tetragonal vanadium trialuminide (#139) (tI8 D0₂₂, stretched along [001] under uniaxial stress) was studied in r2SCAN (remark: run without spin, though a magnetic state lies lower at the highest stress; past the first instability in r2SCAN), where its true stress at 32.5% tensile strain equals 31.3 GPa.
the reaction Al(CH3CH(CH2)CH3)Cl* → AlCl* + CH3CH(CH2)CH3* on Al-terminated NiAl(100) was studied in rev-vdW-DF2 (remark: this method puts whole depositions too far uphill), where its ΔrE for separately adsorbed species equals -0.52 eV.
Within PBEsol, B at the Σ5 CSL twist boundary on the (001) plane of fcc Cu (with 1.56 solute atoms per square nanometre) (remark: the same calculation in r2SCAN missed its lab check) is found to have a strongest-binding-site segregation energy, relative to the most stable site in bulk Cu (negative if bound) of -1.63 eV.
Within CCSD(T)//ωB97X-D3(BJ), the gas-phase dissociative electron attachment e⁻ + ZnMe(tBu) → ZnMe + tBu⁻ (remark: not checked against measurements) is found to have a thermodynamic threshold energy at 0 K of 2.81 eV.
cubic platinum dialuminide (#225) (C1 (fluorite) structure, fully relaxed tensile deformation in the [210] direction) was studied in r2SCAN, where its true stress at 1% tensile strain equals 1.16 GPa, its true stress at 2.5% tensile strain equals 2.89 GPa, its true stress at 5% tensile strain equals 5.88 GPa and its true stress at 7.5% tensile strain equals 8.66 GPa.
subsurface interstitial F under the Al-terminated RuAl(100) surface (the most weakly bound atom of an adsorbed layer of 9.8 F atoms/nm² (7 per cell), with the others left on the surface, most stable site up to 2.15 Å deep) was studied in rev-vdW-DF2, where its maximum displacement of a substrate atom due to all F atoms in the supercell equals 1.71 Å and its substrate distortion energy E_dist per cell from all fluorine atoms combined equals 3.43 eV.
Within r2SCAN, an In atom (with a share of the trapped electrons; neighbours O at 2.18, 2.21, 2.22 and 2.22 Å; H at 2.14 Å; nearest metal Ga at 2.60 Å; 1.55 Å from the defect) at an O vacancy holding one H (charge -1; as H on metal; the missing O was bonded to 1 In, 2 Ga and 1 Zn; nearest metals In at 1.6 Å, Ga at 2.0 Å, Ga at 2.1 Å, Zn at 2.7 Å and Ga at 3.5 Å) in In-Ga-Zn oxide (amorphous, 2:3:1 metal atomic ratio) (remark: such values missed their lab check, which had only other elements; a learned potential made the glass; it may ionize in a larger cell; metals trap two of the electrons, and in HSE06 such forms are almost never as stable as charge +1) is found to have a C_Q (e²qQ/h) of ¹¹⁵In of -230 MHz and an asymmetry parameter of the nuclear quadrupole interaction of 0.55.
Within rev-vdW-DF2//r²SCAN+rVV10, the reaction AlCl3* + DME(g) → AlCl3(DME)* (DME = 1,2-dimethoxyethane) at a top Al atom (originally bonded to 3 O) on bare (0001) face of alpha-phase Al2O3 (surface area of 1.37 nm² per cell) (remark: not checked against measurements; a state may be metastable) is found to have a ΔE of ligand uptake of 0.71 eV.